DFT results

compound; system; theory; remark; result
amorphous HfO2 surface bearing 6.7 OH groups per nm²; "tetrakis(dimethylamido)hafnium adsorbed on a full inhibitor layer of phenylphosphonic acid (bound by PhPO3H2 + OH* → PC6H5O3* + H* + H2O; 3.3 per nm²), less one molecule per cell,, surface cell area 1.19 nm²"; transition-state theory on HSE06-D3(BJ)//r2SCAN+rVV10; "not checked against measurements; one patch of a glass that a learned potential made; with estimated vibrations"; "Arrhenius activation energy of molecular desorption (250 °C) 0.89 eV; log10 of the rate constant of molecular desorption in s⁻¹ (150 °C) 8.4; log10 of the rate constant of molecular desorption in s⁻¹ (250 °C) 10.5; log10 of the rate constant of molecular desorption in s⁻¹ (350 °C) 11.8"
amorphous SiO2 with 4.1 OH per nm²; "reaction O-H* + Ru(tmm)(CO)3 → O-Ru(CO)3(tmm·H)* (Ru(tmm)(CO)3 = tricarbonyl(trimethylenemethane)ruthenium) at a full inhibitor layer of (dimethylamino)dimethyl(3,3,3-trifluoropropyl)silane (bound by SiMe2(C2H4CF3)(NMe2) + H* → SiC5H10F3* + C2H7N; 2.1 per nm²), 1.45 nm² cell"; r2SCAN+rVV10; "not checked against measurements; from a constrained structure, not a true saddle; one patch of a glass that a learned potential made; the slab has a lower form"; "transition-state energy (relative to the separated reactants) 0.95 eV; activation barrier (from the adsorbed state) 1.59 eV; shift of the transition-state energy by the inhibitor (inhibited less uninhibited surface, each at its best site) 0.78 eV"
TiN(100) (clean surface); "reaction Ru(tmm)(CO)3 → Ru(tmm)(CO)2* + CO* (Ru(tmm)(CO)3 = tricarbonyl(trimethylenemethane)ruthenium) at a full inhibitor layer of isopropanol (bound by iPrOH → C3H7O* + ½ H2; 5.0 per nm²), less one molecule per cell,, surface cell area 1.78 nm²"; r2SCAN+rVV10; not checked against measurements; reaction energy (from the separated reactants to the adsorbed products) 0.34 eV
amorphous Al2O3 surface bearing 7.2 OH groups per nm²; "MoCl5 adsorbed on a full inhibitor layer of phenylphosphonic acid (bound by PhPO3H2 + OH* → PC6H6O3* + H2O; 3.6 per nm²), surface cell area 1.11 nm²"; transition-state theory on HSE06-D3(BJ)//r2SCAN+rVV10; "not checked against measurements; one patch of a glass that a learned potential made; the slab has a lower form; with estimated vibrations"; "Arrhenius activation energy of molecular desorption (400 °C) 0.96 eV; log10 of the rate constant of molecular desorption in s⁻¹ (250 °C) 7.3; log10 of the rate constant of molecular desorption in s⁻¹ (400 °C) 9.4; log10 of the rate constant of molecular desorption in s⁻¹ (550 °C) 10.7"
rutile SnO2(110), hydroxylated (terminal OH: 4.7 nm⁻², bridging OH: 4.7 nm⁻²); "reaction O-[C3H9Si]* + MoO2Cl2 → O-MoO2Cl* + [C3H9Si]Cl at a full inhibitor layer of (dimethylamino)trimethylsilane (bound by SiMe3(NMe2) + H* → SiC3H9* + C2H7N; 2.3 per nm²), 1.29 nm² slab cell, gas phase at 10 Pa"; transition-state theory on r2SCAN+rVV10; "not checked against measurements; an unconfirmed saddle; sensitive to the slab's thickness; with estimated vibrations"; "log10 of the net rate per site in s⁻¹, ignoring competing reactions (250 °C) -17.5; log10 of the net rate per site in s⁻¹, ignoring competing reactions (400 °C) -13.7; log10 of the net rate per site in s⁻¹, ignoring competing reactions (550 °C) -11.2"
amorphous Si3N4 surface with 4.3 NH2 nm⁻² and 4.3 NH nm⁻²; tris(acetylacetonato)rhodium adsorbed, surface cell area 2.33 nm²; transition-state theory on ωB97M-V//r2SCAN+rVV10; "not checked against measurements; one patch of a glass that a learned potential made; the slab has a lower form"; "Arrhenius activation energy of molecular desorption (250 °C) 1.08 eV; log10 of the rate constant of molecular desorption in s⁻¹ (150 °C) 6.4; log10 of the rate constant of molecular desorption in s⁻¹ (250 °C) 8.9; log10 of the rate constant of molecular desorption in s⁻¹ (350 °C) 10.6; log10 of the rate constant of molecular desorption in s⁻¹ (450 °C) 11.7"
Cu(100) carrying one Cl per two surface atoms in fourfold hollows, c(2×2) ordered; reaction RuO4 → RuO3(Cl)* + O* (insertion of its Ru=O into the surface's bond to Cl, with what it took from the surface in brackets, in which further bonds part too), 1.01 nm² slab cell, gas phase at 10 Pa; transition-state theory on optB88-vdW//r2SCAN+rVV10; "r2SCAN+rVV10 missed its lab check on sticking probabilities; a higher saddle may lie on the way; other bonds change too; the saddle may be that of another motion"; log10 of the reverse rate constant in s⁻¹ (250 °C) 1.2
bare Ru(0001); "bis(ethylcyclopentadienyl)ruthenium adsorbed on a full inhibitor layer of acetone (bound by acetone → C3H5O* + ½ H2; 4.4 per nm²), 1.57 nm² cell"; transition-state theory on rev-vdW-DF2//r2SCAN+rVV10; "not checked against measurements; with estimated vibrations"; "Arrhenius activation energy of molecular desorption (250 °C) 0.58 eV; log10 of the rate constant of molecular desorption in s⁻¹ (150 °C) 11.3; log10 of the rate constant of molecular desorption in s⁻¹ (250 °C) 12.7"